Simulation summary

With HISS, we obtain for Al<sub>Zn</sub> (4-fold site) in Cu<sub>3</sub>Sr<sub>3</sub>Zn<sub>8</sub> in No. 71 (doped with 6.25% aluminum) a DOS near E<sub>F</sub> (about ±0.4 eV) of 0.347 states/eV per atom.
With PBEsol, we obtain for La3CoBi in I4/mcm a DOS near E<sub>F</sub> (about ±0.4 eV) of 0.785 states/eV per atom.
Calculations on Ti<sub>Hf</sub> (site 1 of 2) in AsC<sub>2</sub>Hf<sub>4</sub>Sb in No. 187 (1 in every 16 substituted) with BEEF-vdW yield a DOS near E<sub>F</sub> (about ±0.4 eV) of 0.432 states/eV per atom.
Calculations on Pb<sub>Pt</sub> in Al<sub>3</sub>NiPtRu in No. 99 (1 in every 4 substituted) with r2SCAN yield a DOS near E<sub>F</sub> (about ±0.4 eV) of 0.353 states/eV per atom.
Calculations on W<sub>Sn</sub> in A15 Mo<sub>3</sub>Sn (1 in every 8 substituted) with optB86b-vdW yield a DOS near E<sub>F</sub> (about ±0.4 eV) of 0.676 states/eV per atom.
Calculations on Rh<sub>Ta</sub> in B<sub>2</sub>Ta in No. 164 (1 in every 18 substituted) with PBEsol yield a DOS near E<sub>F</sub> (about ±0.4 eV) of 0.269 states/eV per atom.
With HSE06, we obtain for neutral C<sub>i</sub> in N<sub>5</sub>O<sub>2</sub>Zr<sub>5</sub> in No. 12 (36-atom supercell) a DOS near E<sub>F</sub> (about ±0.4 eV) of 0.070 states/eV per atom.
Calculations on Co<sub>4</sub>Fe<sub>6</sub>NiPt in No. 99 with r2SCAN yield a DOS near E<sub>F</sub> (about ±0.4 eV) of 0.576 states/eV per atom, a spin polarisation near the Fermi level of -55.75 % and a highest spin moment of any atom of 3.274 μB.